According to r2SCAN, EuPdIn (P$\bar{6}$2m, #189) has a max. atomic-sphere spin moment m$_s$ of 6.78 Bohr magnetons. According to r2SCAN, Ba2AlIr3O12 (R-3m) has a max. atomic-sphere spin moment m$_s$ of 0.87 Bohr magnetons.